Calculated properties

With PBEsol, we obtain for ordered Ga$_{0.2}$Al$_{0.8}$P in I$\bar{4}$ a formation energy of -0.54 eV/atom. Calculations on SnGeO4 in P21/c with PBE (remark: doubtful: it includes the strain energy of another functional's geometry) yield a formation energy of -1.31 eV/atom.